ε-Cu3Sb; r2SCAN meta-GGA; magnetic moment 0.00 μB/atom
Mo3RuB3 (Cmcm); r2SCAN meta-GGA (remark: the magnetic order is undecided); magnetic moment 0.00 μB/atom
BaSrZrSnO6 (F-43m); HSE06 hybrid DFT; magnetic moment 0.00 μB/atom
SeSi (Pmna); r2SCAN meta-GGA; magnetic moment 0.00 μB/atom
Br3Y2 (C2/m); vdW-DF3-opt2; magnetic moment 0.00 μB/atom
AsSiTa (P4/nmm); r2SCAN meta-GGA; magnetic moment 0.00 μB/atom
hexagonal GeSb4Te7; HSE06+D3; magnetic moment 0.00 μB/atom
Ca2Si3Zn6 (P-62m); r2SCAN meta-GGA; magnetic moment 0.00 μB/atom
diamond cubic Si (Fd-3m); r2SCAN+rVV10; magnetic moment 0.00 μB/atom
Cd3W(H2PO3)8·4H2O (P1); r2SCAN+rVV10 (remark: the magnetic order is undecided); magnetic moment 0.03 μB/atom
C6TaV5 (C2/m); r2SCAN meta-GGA; magnetic moment 0.00 μB/atom
Bi2Se6Sr3 (R-3m); HSE06+D3; magnetic moment 0.00 μB/atom
Co4Fe (I4/m); r2SCAN meta-GGA; magnetic moment 2.10 μB/atom; vs observed: Fe0.2Co0.8 (alloy): saturation moment per atom 1.95 μB
Ca4As2Te (I-42d); r2SCAN+rVV10; magnetic moment 0.00 μB/atom
La5Sn3 (P63/mcm); r2SCAN+rVV10; magnetic moment 0.36 μB/atom
ZrSbSe (C2/m); r2SCAN+rVV10; magnetic moment 0.00 μB/atom
LiTi4O8 (Cm); r2SCAN meta-GGA (remark: the magnetic order is undecided); magnetic moment 0.08 μB/atom
Ni6O7 (P-1); r2SCAN+U; magnetic moment 0.00 μB/atom
La2IrO6 (P21/c); r2SCAN meta-GGA; magnetic moment 0.00 μB/atom
SSc2Se2 (C2/m); r2SCAN meta-GGA; magnetic moment 0.00 μB/atom
CaO3Te (Pnma); r2SCAN+rVV10; magnetic moment 0.00 μB/atom
BaOsGa3 (Pm-3m); r2SCAN meta-GGA; magnetic moment 0.00 μB/atom
Fe11O12 (P-1); r2SCAN+U+rVV10; magnetic moment 0.00 μB/atom
PtTe4Th4 (P4/mcc); r2SCAN meta-GGA; magnetic moment 0.00 μB/atom
KGe2N3 (Cmc21); HSE06+D3; magnetic moment 0.00 μB/atom
Ge2NiSc3 (Pnma); r2SCAN meta-GGA; magnetic moment 0.00 μB/atom
CuInMgTe3 (Cm); r2SCAN+rVV10; magnetic moment 0.00 μB/atom
Bi3Sc4Te (Cmmm); DFT (PBEsol); magnetic moment 0.00 μB/atom
AsFeSe (P21/c); r2SCANh; magnetic moment 0.00 μB/atom
Co2Sc7Te2 (Imm2); r2SCAN meta-GGA; magnetic moment 0.00 μB/atom
Al4Ge2Mn13O28Sb2 (C2/m); r2SCAN+U (remark: the magnetic order is undecided); magnetic moment 0.10 μB/atom
CuTi6N4 (Cmcm); r2SCAN meta-GGA; magnetic moment 0.00 μB/atom